At the AM05 level, NaInS2 (R-3m) shows a formation energy from the elements of -0.96 eV per atom.
According to HSE06+D3(BJ), AuSeH (P-1) has a formation energy from the elements of 0.05 eV per atom.
At the DFT (r2SCAN) level, Ti2GaP (R-3m) shows a formation energy from the elements of -0.81 eV per atom.
According to TM, CaAlGaPo4 (I222) has a formation energy from the elements of -0.49 eV per atom.
At the hybrid DFT (HSE06) level, BeMgSn2As4 (I-42m) shows a formation energy from the elements of -0.32 eV per atom.
According to OFR2, ordered Hf0.5Ti0.5N (Pmmn) (remark: doubtful: it includes the strain energy of another functional's geometry) has a formation energy from the elements of -1.97 eV per atom.
At the r2SCAN+D3(BJ)-ATM level, Mg3HfZr2N6 (C2/m) (remark: doubtful: it includes the strain energy of another functional's geometry) shows a formation energy from the elements of -1.67 eV per atom.
According to DFT-LDA, V2TiS5Te (P3m1) (remark: doubtful: it includes the strain energy of another functional's geometry) has a formation energy from the elements of -0.98 eV per atom.
According to hybrid DFT (HSE06), YBiO4 (P2/c) (remark: doubtful: it includes the strain energy of another functional's geometry) has a formation energy from the elements of -2.02 eV per atom.
At the DFT (r2SCAN) level, ZrTi2VN4 (R3m) shows a formation energy from the elements of -1.70 eV per atom.
According to DFT (PBEsol), MgHgZnCdTe4 (Cm) has a formation energy from the elements of -0.42 eV per atom.
At the rVV10 level, MgCdZnS3 (P3m1) (remark: doubtful: it includes the strain energy of another functional's geometry) shows a formation energy from the elements of -1.05 eV per atom.